| Formula | Space group | Case | Method | Remark | Result |
|---|---|---|---|---|---|
| HfTeSe4 | P2/m | two-dimensional (2D) nanosheet, 1 layer | LDA | - | hole mass (harmonic mean over directions) 0.223 m_e |
| Ac4Cu4O4Se3S | I4mm | - | GGA-PBEsol | - | hole mass (harmonic mean over directions) 0.533 m_e; energy of mixing from AcCuOS and AcCuOSe in the P4/nmm structure -1.076 meV/atom |
| Hf2Pt2GaBi | I-42d | - | LDA | - | hole mass (harmonic mean over directions) 0.359 m_e |
| Ba3SrSn2O8 | Cm | - | LDA | doubtful | hole mass (harmonic mean over directions) 2.124 m_e |